DFT results

compound  symmetry  case  functional  remark  isotropic ¹⁷⁷Hf hyperfine coupling a [MHz]  axial ¹⁷⁷Hf hyperfine coupling b (A∥ = a + 2b) [MHz]
o-hafnia  No. 29  complex of an Y-for-Hf substitution and an Y-for-Hf substitution (Y_Hf–Y_Hf), charge -1, spin 1/2, about C1 symmetry, nucleus: Hf with 7 O at 2.05 to 2.21 Å, 2.12 Å from the atom with the most spin  HSE06  this charge is never the stable one; the electron may be partly the host's own; the isotropic part lacks core polarization  -18.7  -0.67